Q: What does r2SCAN+rVV10 give for Ca₂NaS₄Sc (Cmmm, no. 65)?
A: The magnetic moment is 0.00 μB/atom.